Computed values

* CoPdPt2Ge2Si2 (I4mm), +1.5% biaxial strain in the (001) plane: GGA-PBEsol out-of-plane strain ε⊥ for the (001) orientation -1.070 %
* AuSn2 (I4/mmm), -3.6% (001) biaxial strain: GGA-PBEsol out-of-plane strain ε⊥ for the (001) orientation 4.813 %
* LaYAl2O6 (P4/mmm), +1.5% (001) biaxial strain: GGA-PBE out-of-plane strain ε⊥ for the (001) orientation -0.990 %
* MoGeSi (I4mm), +0.75% biaxial strain in the (001) plane: GGA-PBEsol out-of-plane strain ε⊥ for the (001) orientation -0.308 %
* TiHfCN (P4/mmm), -1% (001) biaxial strain: GGA-PBE out-of-plane strain ε⊥ for the (001) orientation 0.388 %
* MnFePt6 (P4/mmm), +3% (001) biaxial strain: GGA-PBE out-of-plane strain ε⊥ for the (001) orientation -3.496 %
* MgCr2O4 (magnesium chromite) (I4_1/amd), +2% (001) biaxial strain: r²SCAN out-of-plane strain ε⊥ for the (001) orientation -2.745 %
* KLaHfSnO6 (P4mm), +1.2% (001) biaxial strain: GGA-PBEsol out-of-plane strain ε⊥ for the (001) orientation -0.668 %